First-principles data

Compound	System	Method	Result
P adatom on Pt(111)	P areal density 2.1 nm⁻², minimum-energy site	rev-vdW-DF2	P height above the topmost atoms of the clean surface 1.63 angstrom; r(P–nearest Pt) 2.27 angstrom; Bader charge on P 0.49 e
P_Ru in Ru(10-11) (site depth 4.4 Å)	-	rev-vdW-DF2	P height above the topmost atoms of the clean surface -4.47 angstrom; off-centre displacement of the phosphorus atom 0.12 angstrom; r(P–nearest Ru) 2.60 angstrom; Bader charge on P -0.25 e; greatest distance moved by a host atom 0.03 angstrom
P adatom on Nb(110)	P areal density 1.6 nm⁻², minimum-energy site	rev-vdW-DF2	P height above the topmost atoms of the clean surface 1.68 angstrom; r(P–nearest Nb) 2.43 angstrom; Bader charge on P -1.00 e